First-principles data

## Hf5C4N [C2/m, #12]
r²SCAN results
width of the spectral range with hyperbolic behavior: 0.00 eV
C* (CIE L*C*h): 3
L* colour parameter: 67.9
redness (a*): -1
b*: 3
lowest plasma energy Ep over electric-field directions: 4.64 eV

## Ga2Se5 [C2/m]
HSE06, on the structure from r2SCAN+rVV10 results
high-frequency dielectric constant (HSE06): 8.77

## InBiSe3 [R3m, #160]
r2SCAN+rVV10 results
G-modulus: 15 GPa
elastic modulus: 39 GPa

## Mo2O3 [R-3c, #167]
r2SCAN+U results
remark: without LO-TO splitting
maximum zone-center phonon frequency (no LO-TO splitting): 650 1/cm

## AgLaCa2F8 [I4/mmm, #139]
r2SCAN, of the electrons alone, at long wavelengths results
birefringence: 0.003
index of refraction: 1.558

## Ga6Mn2Zr3 [Pmmn, #59]
r2SCAN+DMFT at 600 K with a fixed double counting, paramagnetic, from the conductivity under 0.5 eV results
ħω_p (DMFT, σ(ω) integrated from 0 to 0.5 eV): 3.42 eV

## MgNa2SiO4 [Pc, #7]
HSE results
formation enthalpy: -2.5 eV/atom

## Ga2Si2O7 [C2/c, #15], temperature: 300
HSE results
average isotopically pure lattice thermal conductivity at 300 K (BTE, HSE06): 13.13 W/(m·K)
relative weight of the four-phonon channel in the scattering of phonons that carry heat, from HSE06-based Boltzmann transport at 300 K: 8.0 %
HSE06 BTE mean free path Λ50 at 50% thermal conductivity accumulation at 300 K: 116.0 nm